crystal & symmetry & case & functional & remark & result \\
\hline
NaGaF4 & R-3m & - & LDA & doubtful: the cell is unstable against strain in DFT & elastic constant C11 123.2 GPa; elastic constant C12 127.3 GPa; elastic constant C13 60.39 GPa; elastic constant C33 124.2 GPa; elastic constant C44 52.51 GPa \\
HfSiC$_{2}$ & R3m, No. 160 & - & LDA & doubtful: the cell is unstable against strain in DFT & elastic constant C11 305.7 GPa; elastic constant C12 103.7 GPa; elastic constant C13 106.3 GPa; elastic constant C33 390.7 GPa; elastic constant C44 -13.03 GPa \\
AsBrCd$_2$ & No. 156 & in the unit cell of Cd$_2$AsI & PBE+D3(BJ) & doubtful & elastic constant C11 39.18 GPa; elastic constant C12 38.76 GPa; elastic constant C13 1.35 GPa; elastic constant C33 7.69 GPa; elastic constant C44 2.74 GPa \\
CdPbO2 & P4mm & - & rev-vdW-DF2 & doubtful: the cell is unstable against strain in DFT & elastic constant C11 68.25 GPa; elastic constant C12 92.34 GPa; elastic constant C13 19.03 GPa; elastic constant C33 23.95 GPa; elastic constant C44 6.05 GPa \\
cuprite-type Ag$_{2}$O & - & - & PBEsol+D3 & - & elastic constant C11 84.18 GPa; elastic constant C12 92.14 GPa; elastic constant C44 -5.17 GPa \\
InAlPBi & P3m1, No. 156 & - & MACE-MPA-0 (machine-learned potential) & - & elastic constant C11 45.84 GPa; elastic constant C12 40.38 GPa; elastic constant C13 47.31 GPa; elastic constant C33 75.23 GPa; elastic constant C44 6.65 GPa \\
Co$_{6}$FeNi$_{7}$ & P4/mmm, No. 123 & - & MEAM (force field) & - & elastic constant C11 101.9 GPa; elastic constant C12 257.0 GPa; elastic constant C13 170.2 GPa; elastic constant C33 276.1 GPa; elastic constant C44 109.3 GPa \\
Bi2SbS3 & P-3m1 & - & PET-OMat-S (machine-learned potential) & - & elastic constant C11 102.5 GPa; elastic constant C12 84.56 GPa; elastic constant C13 47.31 GPa; elastic constant C33 54.25 GPa; elastic constant C44 24.76 GPa \\
AgFeOTe & R3m & - & PET-OMat-S (machine-learned potential) & not the ground state & elastic constant C11 62.87 GPa; elastic constant C12 64.50 GPa; elastic constant C13 16.06 GPa; elastic constant C33 77.55 GPa; elastic constant C44 -148.0 GPa \\
CaZrPd$_{4}$Bi$_{2}$ & R-3m, No. 166 & - & PET-MAD-S 1.6 (machine-learned potential) & - & elastic constant C11 121.3 GPa; elastic constant C12 76.68 GPa; elastic constant C13 33.01 GPa; elastic constant C33 61.26 GPa; elastic constant C44 -0.19 GPa \\
Co3Cu3Sn2 & R3m & - & PET-OMat-S (machine-learned potential) & - & elastic constant C11 173.6 GPa; elastic constant C12 121.5 GPa; elastic constant C13 93.17 GPa; elastic constant C33 206.0 GPa; elastic constant C44 3.08 GPa \\
Cs$_{2}$YAsSe & P-6m2, No. 187 & - & GGA-PBEsol & doubtful & elastic constant C11 37.64 GPa; elastic constant C12 38.22 GPa; elastic constant C13 2.67 GPa; elastic constant C33 10.13 GPa; elastic constant C44 1.24 GPa \\